First-principles data

According to HSE, a Sb substitutional on Sn (SbSn) in Ga₄SnO₇ (Pmn2₁) (remark: further charges may be stable) has a charge-state transition level (+/0) referenced to the VBM of 3.17 eV, a donor ionization energy (+/0) of 0.73 eV, an acceptor ionization energy (0/−) of 3.28 eV and a charge-state transition level (0/−) under the CBM of 0.62 eV.